Computed values

formula  space group  case  theory  remark  result
antifluorite Li2Te  Fm-3m  -  GGA-PBEsol  -  hole mass (harmonic mean over directions) 0.448 m_e
ordered AlSe$_{0.625}$S$_{0.375}$  Pm  +0.8% equibiaxial strain in (001)  optB88-vdW  -  hole mass (harmonic mean over directions) 0.476 m_e
ordered Sn$_{0.5}$Ge$_{0.1}$Si$_{0.4}$  Imm2  -  PW91  -  hole mass (harmonic mean over directions) 0.079 m_e
CsPbClBr$_2$  P4/mmm  -  LDA  -  hole mass (harmonic mean over directions) 0.122 m_e
Al7P3As2Sb2  R3m  -  WC  -  hole mass (harmonic mean over directions) 0.262 m_e
SnGeSi$_2$O$_8$  P1  -  GGA-PBE  doubtful  hole mass (harmonic mean over directions) 5.973 m_e
ordered GeS$_{1.5}$Se$_{0.5}$  P3m1  -  r²SCAN+D3(BJ)  doubtful: the gap is so narrow that the bands may be inverted  hole mass (harmonic mean over directions) 1.128 m_e
Li$_2$ZnTiH$_8$  P$\bar{1}$  uniaxial strain ∥ [001]: -3%  GGA-PBEsol  -  hole mass (harmonic mean over directions) 1.208 m_e; energy relative to the unstrained cell 0.806 meV/atom; uniaxial stress, positive in tension -0.833 GPa